Simulation summary

CaAgF3(11-20) slab (R3c, no. 161), film thickness 8.9 Å; HISS (remark: doubtful: it includes the strain energy of another functional's geometry); specific surface energy 0.5 J/m²
Zr2CS MAX phase (P63/mmc), neutral C vacancy, 32-atom cell; vdW-DF-C09 (remark: doubtful: the average over energy may be far from the value at the Fermi level itself, and can even change the other way); mean density of states in a window of roughly ±0.4 eV centred on EF 0.356 states/eV per atom
MnCo3Ga2(010) slab (Cmmm, no. 65), film thickness 11.9 Å; PBEsol+DMFT; maximum long-time d-shell magnetic moment in the paramagnetic phase 3.094 μ_B; max. instantaneous d moment 3.354 μ_B
ScIn3GaN5(100) slab (Imm2, no. 44), film thickness 5.2 Å; HISS (remark: doubtful: the cells may differ in a second way, such as a distortion that only some of them made, so their differences needn't come from the stated change); calculated Eg (direct) 1.256 eV